{"formula": "BiScTe3", "sg": "R3m, rhombohedral", "case": "(0001) facet", "xc": "r²SCAN+rVV10", "specific surface energy [J/m2]": 0.23}
{"formula": "TaW", "sg": "Cmmm, orthorhombic", "case": "(001) facet", "xc": "DFT-r2SCAN", "specific surface energy [J/m2]": 3.10}
{"formula": "Pd9Si2", "sg": "Pnma", "case": "(101) surface", "xc": "DFT-r2SCAN", "specific surface energy [J/m2]": 1.61}
{"formula": "Ti6CN", "sg": "P-31c", "case": "(11-23) surface", "xc": "DFT-PBEsol", "specific surface energy [J/m2]": 2.42}
{"formula": "Cu17Sn2", "sg": "R-3m", "case": "(11-20) surface", "xc": "DFT-r2SCAN", "specific surface energy [J/m2]": 1.22}
{"formula": "ErPtSi", "sg": "Pnma, orthorhombic", "case": "(201) facet", "xc": "DFT-r2SCAN", "specific surface energy [J/m2]": 1.57}
{"formula": "Ni5GaAl2", "sg": "I4/mmm, tetragonal", "case": "(101) facet, no spin", "xc": "DFT-r2SCAN", "specific surface energy [J/m2]": 2.02}
{"formula": "LiMo2O4", "sg": "Imma, orthorhombic", "case": "(001) facet", "xc": "r²SCAN+U+rVV10", "specific surface energy [J/m2]": 1.45}
{"formula": "Pb5Te7", "sg": "C2/m, monoclinic", "case": "(001) facet", "xc": "r²SCAN+rVV10", "remark": "perhaps lowered by a distortion", "specific surface energy [J/m2]": 0.19}
{"formula": "Ag2CdSnSeS3", "sg": "Cm, monoclinic", "case": "(11-2) facet", "xc": "DFT-r2SCAN", "specific surface energy [J/m2]": 0.43}
{"formula": "Gd3Rh2Tl3", "sg": "P-62m, hexagonal", "case": "(11-20) facet", "xc": "DFT-r2SCAN", "specific surface energy [J/m2]": 1.02}
{"formula": "Li2Au4In3", "sg": "C2/m, monoclinic", "case": "(11-3) facet", "xc": "DFT-r2SCAN", "specific surface energy [J/m2]": 0.58}
{"formula": "CuIn2Se4", "sg": "I-4, tetragonal", "case": "(102) facet", "xc": "r²SCAN+rVV10", "specific surface energy [J/m2]": 0.52}
{"formula": "Y5Si4", "sg": "Pnma, orthorhombic", "case": "(101) facet", "xc": "DFT-r2SCAN", "specific surface energy [J/m2]": 1.22}
{"formula": "L12 Mg3In", "case": "(110) facet", "xc": "DFT-r2SCAN", "specific surface energy [J/m2]": 0.71}
{"formula": "L21 Co2NbGa", "case": "(111) facet", "xc": "r²SCAN+rVV10", "specific surface energy [J/m2]": 3.06}
{"formula": "TiV2N", "sg": "P4/nmm, tetragonal", "case": "(110) facet", "xc": "DFT-r2SCAN", "specific surface energy [J/m2]": 2.19}
{"formula": "Ta3MnFe8", "sg": "R3m, rhombohedral", "case": "(01-18) facet", "xc": "DFT-r2SCAN", "specific surface energy [J/m2]": 2.83}
{"formula": "Bi2In4S9", "sg": "P2_1/m, monoclinic", "case": "(001) facet", "xc": "r²SCAN+rVV10", "specific surface energy [J/m2]": 0.58}
{"formula": "alumotantite (aluminum tantalate)", "case": "(110) facet", "xc": "DFT-r2SCAN", "specific surface energy [J/m2]": 1.41}
{"formula": "Ca7Au(O2)8", "sg": "P1, triclinic", "case": "(011) facet", "xc": "DFT-PBEsol", "specific surface energy [J/m2]": 0.58}
{"formula": "α-terbium", "case": "(0001) facet", "xc": "r²SCAN+D4", "specific surface energy [J/m2]": 1.13}
{"formula": "InF3 (indium fluoride)", "sg": "R-3c, rhombohedral", "case": "(11-23) facet", "xc": "DFT-r2SCAN", "specific surface energy [J/m2]": 0.65}
{"formula": "Y15CrAu16", "sg": "Fm-3m, cubic", "case": "(311) facet", "xc": "DFT-r2SCAN", "specific surface energy [J/m2]": 1.19}